Formula, Case, Functional, Remark, "log₁₀ of the uptake selectivity ratio, TiN(100) over SiO2, at 150 °C", "log₁₀ of the uptake selectivity ratio, TiN(100) over SiO2, at 250 °C", "log₁₀ of the uptake selectivity ratio, TiN(100) over SiO2, at 350 °C"
bare TiN(100) versus amorphous SiO2 with 4.1 OH per nm², "initial uptake of bis(tert-butylimido)bis(dimethylamido)molybdenum after the inhibitor butanethiol (100 Pa; a layer with a one-molecule gap in each cell wherever it stays), precursor at 10 Pa", transition-state theory on r²SCAN+rVV10 (no better than guessing on published processes), "this method missed its lab check on sticking probabilities; first steps on ideal surfaces, not a film's selectivity; one patch of a glass that a learned potential made; the slab has a lower form; this approach missed its lab check on selectivity; uptake on SiO2 may be too high; uptake on TiN(100) is rough", -67.5, -56.7, -49.4